Computed values

At the r2SCAN with half a core hole level, an O atom (neighbours Ga at 1.87 Å (which has 4 O), Ga at 1.88 Å (4 O), In at 2.13 Å (4 O)) in amorphous InGaZnO4 (cooled at 270 K/ps) (defect-free, quenched sample 1, 1 eV broadening, energy scale calibrated to ZnO's measured peak) (remark: not checked against measurements; a learned potential made the glass) shows a cross-section at the top of the only O K-edge NEXAFS peak of 1.57 Mb.
According to transition-state theory on ωB97M-V//r2SCAN+rVV10, the reaction O-H* + Ru(EtCp)2 → O-Ru(EtCp)* + EtCpH (Ru(EtCp)2 = bis(ethylcyclopentadienyl)ruthenium) at a full inhibitor layer of 1,3-diisopropylimidazol-2-ylidene (bound by IiPr + H* → C9H17N2*; 0.7 per nm²) on amorphous SiO2 with 4.1 OH per nm² (1.45 nm² cell, gas at 10 Pa) (remark: not checked against measurements; one patch of a glass that a learned potential made; the slab has a lower form; with estimated vibrations) has an Arrhenius Ea of the reaction from the adsorbed state at 250 °C of 2.07 eV, a base-10 logarithm of the unimolecular rate constant from the adsorbed state in s⁻¹ at 250 °C of -6.6, a log10 of the backward rate constant (s⁻¹) at 250 °C of 5.7, an Ea for desorption of the gaseous product (Arrhenius, 250 °C) of 1.62 eV, a common logarithm of k_des in s⁻¹ for the volatile product at 250 °C of -0.2 and a log10 of the gross forward rate per site in s⁻¹ at 250 °C, not corrected for the reverse reaction of -12.3.